Calculated properties

orthorhombic CaB2Se4 [Cccm, no. 66], on the lattice of CaB2S4 by LAK → theoretical direct band gap 1.663 eV
trigonal silicon carbide (SiC) [P3m1, no. 156], +1% biaxial strain in the (11-20) plane by MGGAC → theoretical direct band gap 3.584 eV; vs experiment: unstrained SiC (cubic, F-43m): smallest direct gap = 6.0 eV (300 K)
monoclinic C8H6N2S6 [P2_1/c, no. 14], at 1 GPa by HSE06+D3(BJ) → theoretical direct band gap 1.223 eV, harmonic mean of the directional hole effective masses 0.920 mₑ
tetragonal RbGaHf2O6 [P4/mmm, no. 123], at 2.5 GPa by r2SCAN meta-GGA → theoretical direct band gap 2.384 eV
tetragonal magnesium orthogermanate (Mg2GeO4) [I-42d, no. 122], +3% biaxial strain in the (001) plane by DFT (PBEsol) → theoretical direct band gap 3.168 eV; vs experiment: Mg2GeO4 (spinel, Fd-3m): optical gap = 5.1 eV (film, spectroscopic ellipsometry)
tetragonal Pb4CdS4Te [I4/m, no. 87] by HSE06 hybrid DFT → theoretical direct band gap 1.527 eV
GaAl4BP6 [Cm], +3% uniaxial strain along [010] by evGW0@r2SCAN → theoretical direct band gap 1.947 eV
ordered MoSSe0.5Te0.5, two-dimensional crystal, +2.4% biaxial strain in its plane by GW (G₀W₀@r2SCAN) → theoretical direct band gap 2.007 eV